Simulation summary

crystal, space group, system, functional, remark, result
Mn2Fe, C2/m, -, PBEsol+DMFT, -, largest persistent d-electron local moment in the paramagnet 0.375 Bohr magnetons; largest instantaneous d-electron local moment 2.075 Bohr magnetons; quasiparticle mass renormalization 1.488
SrRu2Ge2, I4/mmm, "Al substituting for Ge, 1 in 10", r2SCAN+rVV10, doubtful: it includes the strain energy of another functional's geometry, ΔE_sub 0.59 eV
Na₂Ta₂Se₃Te, "Cm, No. 8", -, DFT-HSE06, -, theoretical band gap 0.87 eV
TaMn₄Rh, "F4̄3m, No. 216", "nickel substituting for rhodium (Ni_{Rh}), substitution level 1/4", DFT-PBEsol, -, ΔE_sub 0.70 eV
(112̄0)-oriented Sc₂AsTe surface, "P6₃/mmc, No. 194", film thickness 9.8 Å, DFT (LDA), -, E_vac − EF 4.04 eV
In₂GaAlO₆, "P1, No. 1", "neutral vacant oxygen site (Va_{O}) (next to 2 Al and 1 In), 30-atom supercell, elemental reference states", DFT (LDA), doubtful: it includes the strain energy of another functional's geometry, defect formation enthalpy ΔHf 3.91 eV
Sr₂AsI, "R3̄m, No. 166", "lanthanum substituting for strontium (La_{Sr}), substitution level 1/14", DFT-r2SCAN, -, a-axis lattice constant 4.592 Å; lattice parameter c 23.41 Å; average nearest-neighbor distance at the 3-coordinate dopant site 2.953 Å; per-atom volume change ΔV/V0 -1.540 %
(101)-oriented CaAg₄Zn₂ surface, "I4/mmm, No. 139", film thickness 12.5 Å, vdW-DF-cx, -, D(E) averaged from about 0.2 eV below to about 0.2 eV above EF 0.307 states/eV per atom
o-SiP₂, "Pnma, No. 62", "freestanding sheet, 3 monolayers", rVV10, -, CBM effective mass 0.24 m₀
GaPtAg₆, "P4/mmm, No. 123", -, DFT-PBEsol, -, average volume per atom 16.2 Å^3/atom
(010)-oriented La₄CoCl₅ surface, "C2/m, No. 12", film thickness 8.7 Å, DFT-r2SCAN, -, ⟨dNN⟩ 2.688 Å; extent of the slab's atomic coordinates along the surface normal 7.067 Å; shortest interatomic distance d_min 2.281 Å
Nb₂C, "P3̄m1, No. 164", -, optB86b-vdW, -, D(E) averaged from about 0.4 eV below to about 0.4 eV above EF 0.509 states/eV per atom